First-principles data

| Formula | Symmetry | Case | Functional | Remark | Result | experiment |
|---|---|---|---|---|---|---|
| AgMoO₂(PO₄) | P2₁/c | Cl substituting for O (ClO), Wyckoff position 4e at (0.04, 0.16, 0.76) | r2SCAN with HSE06 band edges | - | (+1/0) CTL above the VBM 1.91 eV; (+1/0) CTL below the CBM 1.44 eV | - |
| YWN₃ | P2₁/m | W on the Y site (WY) | HSE06 hybrid DFT | - | (+3/+2) CTL above the VBM 1.30 eV; (+3/+2) CTL below the CBM 1.09 eV; (+2/+1) CTL above the VBM 1.65 eV; (+2/+1) CTL below the CBM 0.74 eV; (+1/0) CTL above the VBM 2.16 eV; (+1/0) CTL below the CBM 0.22 eV | - |
| LiVO₂(TeO₃) | P2₁2₁2₁ | O vacancy (Vac_O), 4a (0.18, 0.68, 0.08) | HSE06 hybrid DFT | further charges may be stable | (+2/+1) CTL above the VBM 1.87 eV; (+2/+1) CTL below the CBM 2.15 eV | - |
| monoclinic ZrO₂ | - | Ga substituting for Zr next to Ta substituting for Zr (GaZr–TaZr) | HSE06 hybrid DFT | the host may rearrange around Ga_Zr–Ta_Zr(+2) | (+2/+1) CTL above the VBM 0.37 eV; (+2/+1) CTL below the CBM 4.84 eV | - |
| chalcopyrite ZnSiP₂ | I-42d | Al substituting for Zn (AlZn) | HSE06 hybrid DFT | - | (+1/0) CTL above the VBM 1.95 eV; (+1/0) CTL below the CBM 0.04 eV | ZnSiP2 (I-42d): defect level below the conduction band 0.041 eV (for Al, donor, conductivity and Hall effect) |
| Ag₂In₂Se₃S | C2 | Ag vacancy (VAg) | r2SCAN+rVV10 with HSE06 band edges | - | (0/-1) CTL above the VBM 0.04 eV; (0/-1) CTL below the CBM 1.12 eV | - |
| BaMg₃TiN₄ | Cm | Nb substituting for Ti (NbTi) | HSE06 hybrid DFT | - | (+1/0) CTL above the VBM 2.90 eV; (+1/0) CTL below the CBM 0.43 eV; (0/-1) CTL above the VBM 3.31 eV; (0/-1) CTL below the CBM 0.02 eV | - |
| BaAgAs | P6₃/mmc | K substituting for Ba (KBa) | HSE06 hybrid DFT | - | (0/-1) CTL above the VBM 0.00 eV; (0/-1) CTL below the CBM 0.69 eV | - |
| Pr₂O₂Te | I4/mmm | O vacancy (VO) | r2SCAN with HSE06 band edges | further charges may be stable; 4f levels left out | (+2/+1) CTL above the VBM 0.73 eV; (+2/+1) CTL below the CBM 1.63 eV; (+1/0) CTL above the VBM 1.72 eV; (+1/0) CTL below the CBM 0.64 eV | - |
| T-YNbO₄ | - | O self-interstitial (Oᵢ) | HSE06 hybrid DFT | - | (+2/0) CTL above the VBM 0.90 eV; (+2/0) CTL below the CBM 4.56 eV; (0/-2) CTL above the VBM 2.63 eV; (0/-2) CTL below the CBM 2.83 eV | - |
| β-La2WO6 | P212121 | La vacancy, site 4a at 0.24 0.05 0.17 | HSE06 hybrid DFT | further charges may be stable | (0/-3) CTL above the VBM 1.70 eV; (0/-3) CTL below the CBM 3.05 eV | - |
| Zr₅Ti₇O₂₄ | Pc | Ti vacancy (VTi), 2a (0.35, 0.08, 0.75) | r2SCAN with HSE06 band edges | - | (+4/+3) CTL above the VBM 0.58 eV; (+4/+3) CTL below the CBM 4.26 eV; (+1/0) CTL above the VBM 1.53 eV; (+1/0) CTL below the CBM 3.31 eV; (0/-4) CTL above the VBM 1.84 eV; (0/-4) CTL below the CBM 2.99 eV | - |
| Mg₂Al₂S₅ | P-3m1 | N substituting for S (NS), crystallographic site 2d, x/a = 1/3, y/b = 2/3, z/c = 0.39 | r2SCAN+rVV10 with HSE06 band edges | further charges may be stable | (0/-1) CTL above the VBM 0.59 eV; (0/-1) CTL below the CBM 2.35 eV | - |
| TiGeO₄ | P2₁/c | Ti vacancy (VTi) | r2SCAN with HSE06 band edges | - | (-3/-4) CTL above the VBM 1.12 eV; (-3/-4) CTL below the CBM 2.11 eV | - |
| FeGa₃ | P4₂/mnm | Sn substituting for Ga (SnGa), 8j, frac. coords. 0.34 0.34 0.26 | r2SCAN with HSE06 band edges | - | (+1/0) CTL above the VBM 0.66 eV; (+1/0) CTL below the CBM 0.31 eV | - |
| monoclinic HfO₂ | - | N interstitial defect (Nᵢ) | r2SCAN meta-GGA | N_i can rearrange into a lower defect | (+3/+2) CTL above the VBM 0.24 eV; (+2/+1) CTL above the VBM 1.19 eV; (+1/0) CTL above the VBM 1.64 eV; (0/-1) CTL above the VBM 1.85 eV | - |
| Ca3Ga2P4 | C2/c | Ga vacancy | HSE06 hybrid DFT | - | (-1/-3) CTL above the VBM 0.80 eV; (-1/-3) CTL below the CBM 0.88 eV | - |
| B3 ZnO | - | N substituting for O (NO) | HSE06 hybrid DFT | - | (+1/0) CTL above the VBM 0.22 eV; (+1/0) CTL below the CBM 2.18 eV; (0/-1) CTL above the VBM 1.49 eV; (0/-1) CTL below the CBM 0.91 eV | ZnO (P63mc): defect level above the valence band 180 meV (for N, acceptor, photoluminescence), defect level above the valence band 1.45 eV (single crystal, for N, deep acceptor, N on O site, charge transition level, excitation photoluminescence) |
| Ag6W3O8(TeO3)4 | C2/c | F on O's site, site 8f at 0.08 0.12 0.95 | HSE06 hybrid DFT | - | (+1/-1) CTL above the VBM 2.66 eV; (+1/-1) CTL below the CBM 1.23 eV | - |
| C-type Sc₂O₃ | - | Mg substituting for Sc next to Mg substituting for Sc (MgSc–MgSc) | PBE0 | - | (0/-2) CTL above the VBM 1.75 eV | - |
| wurtzite GaN | P63mc | Co on Ga's site | r2SCAN with HSE06 band edges | - | (+2/+1) CTL above the VBM 0.38 eV; (+2/+1) CTL below the CBM 2.81 eV; (+1/0) CTL above the VBM 0.69 eV; (0/-1) CTL above the VBM 1.80 eV; (0/-1) CTL below the CBM 1.40 eV | - |
| CdZnSe₂ | R3m | Li substituting for Cd (LiCd) | r2SCAN+rVV10 with HSE06 band edges | - | (0/-1) CTL above the VBM 0.09 eV; (0/-1) CTL below the CBM 1.64 eV | - |
| stannite Cu₂HgSnTe₄ | - | Cu on the Sn site (CuSn) | r2SCAN+rVV10 with HSE06 band edges | further charges may be stable | (0/-1) CTL above the VBM 0.03 eV; (0/-1) CTL below the CBM 0.36 eV; (-1/-2) CTL above the VBM 0.32 eV; (-1/-2) CTL below the CBM 0.07 eV | - |
| Zn2As2O7 | C2/c | N on O's site, site 8f at 0.13 0.5 0.77 | HSE06 hybrid DFT | - | (+1/0) CTL above the VBM 1.24 eV; (+1/0) CTL below the CBM 2.96 eV; (0/-1) CTL above the VBM 1.64 eV; (0/-1) CTL below the CBM 2.55 eV | - |
| InGaZnO₄ | P2/m | Ga on the Zn site next to an O vacancy (GaZn–VO), ordered alloy structure | HSE06 hybrid DFT | - | (+3/+1) CTL above the VBM 2.19 eV; (+3/+1) CTL below the CBM 0.80 eV | - |
| 3R-CuAlO₂ | - | O self-interstitial (Oᵢ) | r2SCAN with HSE06 band edges | - | (+1/0) CTL above the VBM 0.87 eV; (+1/0) CTL below the CBM 2.62 eV; (0/-1) CTL above the VBM 2.08 eV; (0/-1) CTL below the CBM 1.40 eV; (-1/-2) CTL above the VBM 2.62 eV; (-1/-2) CTL below the CBM 0.86 eV | - |
| SrY₂Si₃O₁₀ | P-1 | N substituting for O (NO), on the 2i (0.24, 0.89, 0.49) site | DD-RSH-CAM | - | (+3/+2) CTL above the VBM 0.93 eV; (+3/+2) CTL below the CBM 7.92 eV; (+2/+1) CTL above the VBM 2.35 eV; (+2/+1) CTL below the CBM 6.51 eV; (+1/0) CTL above the VBM 3.00 eV; (+1/0) CTL below the CBM 5.85 eV | - |
| Ba4La3F17 | P1 | interstitial La | HSE06 hybrid DFT | - | (+3/+2) CTL above the VBM 6.18 eV; (+3/+2) CTL below the CBM 2.09 eV | - |
| SrSc2S4 | Pnma | Mg on Sc's site, site 4c at 0.06 0.25 0.39 | HSE06 hybrid DFT | - | (+1/-1) CTL above the VBM 0.26 eV; (+1/-1) CTL below the CBM 2.07 eV | - |
| LuBiO₃ | C2/c | Pb substituting for Bi (PbBi) | HSE06 hybrid DFT | - | (+1/-1) CTL above the VBM 1.29 eV; (+1/-1) CTL below the CBM 2.81 eV | - |
| Tl₃BS₃ | P2₁/m | S self-interstitial (Sᵢ) | r2SCAN with HSE06 band edges | further charges may be stable | (0/-2) CTL above the VBM 1.09 eV; (0/-2) CTL below the CBM 0.66 eV | - |
| GaAl3N4 | P-43m | Mg on Ga's site | DD-RSH-CAM | further charges may be stable | (0/-1) CTL above the VBM 1.37 eV; (0/-1) CTL below the CBM 4.12 eV | - |